Computed values

Within r2SCAN+rVV10, a top Co atom (originally bonded to 5 Cl) carrying 1 NH3 on CoCl$_2$ (10$\bar{1}$4) (1.49 nm^2 surface supercell) is found to have a Bader charge of the Co atom of 1.24 e, a total Bader charge of the ligands of 0.12 e, an outward displacement of the Co atom of 0.25 Å, a length of the Co atom's shortest bond to the surface of 2.39 Å and a number of the Co atom's remaining bonds to the surface of 5.